B3LYP-D4/C-PCM gives the third transition state in the aqueous cleavage of the Si-N bond of Si(NH2)F2-N(SiH3)2 (a cluster model of silicon nitride) by two HF (3 further explicit waters, etchant at 1 mol/L, its parts already together, associative path; at this point: 2 H transfers) a Si-N distance (bond to the leaving group) of 1.910 Å and a magnitude of the imaginary frequency of 498 cm-1.
ωB97X-D3(BJ) gives the transition state of the gas-phase ligand exchange Ru(Me-amd)2(CO)2 + SiH(CH3)3 → RuH(Me-amd)(CO)2 + Si(CH3)3(N(C(CH3)(NCH3))(CH3)) (singlet path; Me-amd: N,N'-dimethylacetamidinate) a Si-N distance (forming bond) of 2.04 Å and a Si-N Mayer bond order (forming bond) of 0.51.
B3LYP-D4/C-PCM gives the first transition state of Si-N bond scission in SiF3-NHSi(CH3)3 (cluster model of SiCN) by acid hydrolysis with H3O⁺ in water (3 further explicit waters, etchant at 1 mol/L, associative path; at this point: Si-O forms) a Si-N distance (bond to the leaving group) of 1.701 Å, a magnitude of the imaginary frequency of 130 cm-1, a Si-O distance (forming bond) of 2.295 Å and an angle between the forming bond and the bond to the leaving group of 82 degrees.
B3LYP-D4/C-PCM gives the second intermediate in the aqueous cleavage of the Si-N bond of Si(NH2)2(OH)-NH2 (a cluster model of silicon nitride) by H2F3⁻ (3 further explicit waters, etchant at 1 mol/L, associative path; at this point: adduct) a Si-N distance (bond to the leaving group) of 1.980 Å, a Si-F distance (new bond) of 1.724 Å and an angle between the new bond and the bond to the leaving group of 177 degrees.
B3LYP-D4/C-PCM gives the Si(OH)3-N(CH3)SiH3 cluster model of SiCN at the second transition state of H3PO4-mediated Si–N bond hydrolysis in water (3 further explicit waters, etchant at 1 mol/L, associative path; at this point: H transfer) a Si-N distance (bond to the leaving group) of 1.994 Å and a magnitude of the imaginary frequency of 685 cm-1.
B3LYP-D4/C-PCM gives the first transition state in the aqueous cleavage of the Si-N bond of Si(NH2)2(OH)-NHSiH3 (a cluster model of silicon nitride) by H3PO4 (6 further explicit waters, etchant at 1 mol/L, associative path; at this point: Si-O forms) a Si-N distance (bond to the leaving group) of 1.702 Å, a magnitude of the imaginary frequency of 96 cm-1, a Si-O distance (forming bond) of 2.356 Å and an angle between the forming bond and the bond to the leaving group of 79 degrees.
B3LYP-D4/C-PCM gives the third transition state in the aqueous cleavage of the Si-N bond of Si(NHSiH3)(NH2)2-NHSiH3 (a cluster model of silicon nitride) by HF with H3PO4 (3 further explicit waters, etchant at 1 mol/L, its parts already together, associative path; at this point: 2 H transfers) a Si-N distance (bond to the leaving group) of 1.862 Å and a magnitude of the imaginary frequency of 796 cm-1.
B3LYP-D4/C-PCM predicts that TS2 for Si–N bond cleavage of Si(NHSiH3)(NH2)2–NH2 by HF/HCl in water, a cluster model of Si₃N₄ (3 further explicit waters, etchant at 1 mol/L, its parts already together, associative path; at this point: 2 H transfers) has a Si-N distance (bond to the leaving group) of 1.701 Å and a magnitude of the imaginary frequency of 670 cm-1.
B3LYP-D4/C-PCM predicts that the first transition state of the Si-N bond-breaking wet-etch reaction between aqueous HF and Si(NH2)3-NH2 (SiN_x cluster model) (6 further explicit waters, etchant at 1 mol/L, associative path; at this point: Si-F forms) has a Si-N distance (bond to the leaving group) of 1.841 Å, a magnitude of the imaginary frequency of 154 cm-1, a Si-F distance (forming bond) of 2.383 Å and an angle between the forming bond and the bond to the leaving group of 75 degrees.
B3LYP-D4/C-PCM predicts that the fourth intermediate in the aqueous cleavage of the Si-N bond of SiF3-NHSi(NH2)3 (a cluster model of silicon nitride) by F⁻ (3 further explicit waters, etchant at 1 mol/L, associative path; at this point: adduct) has a Si-N distance (bond to the leaving group) of 2.002 Å, a Si-O distance (new bond) of 1.748 Å and an angle between the new bond and the bond to the leaving group of 90 degrees.
B3LYP-D4/C-PCM gives the third intermediate in the aqueous cleavage of the Si-N bond of SiF2-NH in the ring SiF2NH(SiH2NH)3 (a cluster model of silicon nitride) by F⁻ (3 further explicit waters, etchant at 1 mol/L, associative path; at this point: adduct) a Si-N distance (bond to the leaving group) of 1.851 Å, a Si-O distance (new bond) of 1.665 Å and an angle between the new bond and the bond to the leaving group of 113 degrees.
B3LYP-D4/C-PCM gives the first intermediate in the aqueous cleavage of the Si-N bond of Si(NH2)2-NH in the ring Si(NH2)2NH(SiH2NH)3 (a cluster model of silicon nitride) by water (3 further explicit waters, in pure water, associative path; at this point: adduct) a Si-N distance (bond to the leaving group) of 1.755 Å, a Si-O distance (new bond) of 1.769 Å and an angle between the new bond and the bond to the leaving group of 90 degrees.
B3LYP-D4/C-PCM predicts that the third intermediate in the aqueous cleavage of the Si-N bond of SiF3-N(SiH3)2 (a cluster model of silicon nitride) by F⁻ (4 further explicit waters, etchant at 1 mol/L, associative path; at this point: adduct) has a Si-N distance (bond to the leaving group) of 2.042 Å, a Si-O distance (new bond) of 1.735 Å and an angle between the new bond and the bond to the leaving group of 90 degrees.
ωB97X-D3(BJ) predicts that the product complex of the gas-phase ligand exchange Cu(iPr-amd) + SiH2Cl2 → CuH + SiHCl2N(C(CH3)(NCH(CH3)2))(CH(CH3)2) (singlet; iPr-amd: N,N'-diisopropylacetamidinate) has a Si-N distance (bond that the reaction forms) of 1.72 Å and a Si-N Mayer bond order (bond that the reaction forms) of 1.08.
B3LYP-D4/C-PCM gives the first transition state in the aqueous cleavage of the Si-N bond of Si(NHSiH3)(NH2)2-NHSiH3 (a cluster model of silicon nitride) by HF with HCl (3 further explicit waters, etchant at 1 mol/L, its parts already together, associative path; at this point: Si-F forms) a Si-N distance (bond to the leaving group) of 1.695 Å, a magnitude of the imaginary frequency of 76 cm-1, a Si-F distance (forming bond) of 2.546 Å and an angle between the forming bond and the bond to the leaving group of 175 degrees.
B3LYP-D4/C-PCM predicts that the third intermediate (INT3) in the aqueous cleavage of the Si-N bond of SiF3-N(SiH3)2, a silicon nitride cluster model, by the HF2⁻ anion (2 further explicit waters, etchant at 1 mol/L, associative path; at this point: adduct) has a Si-N distance (bond to the leaving group) of 2.003 Å.